According to PBE0, monoclinic PbSn<sub>5</sub>Te<sub>6</sub> [C2/m] has a computed smallest direct gap of 0.986 eV.

At the HSE level, orthorhombic TaNb<sub>2</sub>HfN<sub>4</sub> [Pmm2] shows an energy of formation of -1.28 eV/atom.